Calculated properties

| Formula | System | Method | Remark | Result |
|---|---|---|---|---|
| In-Zn-O in the amorphous phase (In:Zn at. ratio 1:5) | Zn atom (bonded to 4 O; 3.74 Å from the defect) at interstitial H (charge +1; as a hydroxyl; nearest metals Zn at 2.3 Å, Zn at 2.4 Å, Zn at 2.5 Å, Zn at 2.6 Å and Zn at 3.1 Å) | r2SCAN | such values missed their lab check; a learned potential made the glass | quadrupole coupling C_Q of ⁶⁷Zn 15.5 MHz; field-gradient asymmetry η 0.64 |
| Ga-Zn-O in the amorphous phase (Ga:Zn at. ratio 1:2) | Zn atom (bonded to 4 O; 3.31 Å from the defect) at an O vacancy holding two H (charge 0; as two H on metals; the missing O was bonded to 1 Ga and 3 Zn; nearest metals Ga at 1.7 Å, Zn at 2.2 Å, Zn at 2.4 Å, Zn at 2.5 Å and Zn at 3.3 Å) | HSE06 on r²SCAN geometries | such values missed their lab check; a learned potential made the glass; includes a lasting rearrangement of the glass | quadrupole coupling C_Q of ⁶⁷Zn -13.7 MHz |
| In-Zn-O in the amorphous phase (In:Zn at. ratio 1:2) | Zn atom (bonded to 5 O at 1.98 to 2.14 Å), defect-free, melt-quenched sample 6 | r2SCAN | such values missed their lab check; a learned potential made the glass | quadrupole coupling C_Q of ⁶⁷Zn 11.2 MHz; field-gradient asymmetry η 0.55 |
| In-Zn-O in the amorphous phase (In:Zn at. ratio 1:3) | Zn atom (bonded to 4 O; 3.37 Å from the defect) at an O vacancy holding one H (charge -1; as H on metal; the missing O was bonded to 2 In and 2 Zn; nearest metals Zn at 2.1 Å, In at 2.2 Å, In at 2.3 Å, Zn at 2.8 Å and Zn at 3.0 Å) | LAK on r²SCAN geometries | such values missed their lab check; a learned potential made the glass; it may ionize in a larger cell; metals trap two of the electrons, and in HSE06 such forms are almost never as stable as charge +1 | quadrupole coupling C_Q of ⁶⁷Zn 22.1 MHz |
| amorphous In-Ga-Zn-O (In:Ga:Zn = 5:1:6) | Zn atom (bonded to 3 O and 1 H; to 4 O without the defect; 1.98 Å from the defect) at an O vacancy holding two H (charge +2; as one H on metal and a hydroxyl; the missing O was bonded to 4 Zn; nearest metals Zn at 1.9 Å, Zn at 1.9 Å, Zn at 2.0 Å, Zn at 2.0 Å and Ga at 3.6 Å) | r2SCAN | such values missed their lab check; a learned potential made the glass | quadrupole coupling C_Q of ⁶⁷Zn 30.9 MHz; field-gradient asymmetry η 0.68 |
| amorphous In-Ga-Zn oxide (In:Ga:Zn = 1:4:1) | Zn atom (bonded to 4 O at 1.94 to 2.10 Å), defect-free, quenched sample 8 | r2SCAN | such values missed their lab check; a learned potential made the glass | quadrupole coupling C_Q of ⁶⁷Zn 21.8 MHz; field-gradient asymmetry η 0.65 |
| amorphous In-Ga-Zn oxide (In:Ga:Zn = 2:1:2) | Zn atom (neighbours O at 1.91, 1.93 and 2.05 Å; H at 1.70 Å; nearest metal Zn at 2.52 Å; 1.7 Å from the defect) at an O vacancy holding one H (charge +1; as H on metal; the missing O was bonded to 1 In and 3 Zn; nearest metals Zn at 1.9 Å, Zn at 2.3 Å, Zn at 2.5 Å, In at 2.8 Å and Zn at 3.8 Å) | LAK on r²SCAN geometries | such values missed their lab check; a learned potential made the glass; the sign means little, as η is near 1 | quadrupole coupling C_Q of ⁶⁷Zn 20.2 MHz; field-gradient asymmetry η 0.98 |
| Ga-Zn-O in the amorphous phase (Ga:Zn at. ratio 1:5) | Zn atom (bonded to 4 O at 1.91 to 2.09 Å), defect-free, melt-quenched sample 4 | r2SCAN | such values missed their lab check; a learned potential made the glass | quadrupole coupling C_Q of ⁶⁷Zn 27.0 MHz; field-gradient asymmetry η 0.19 |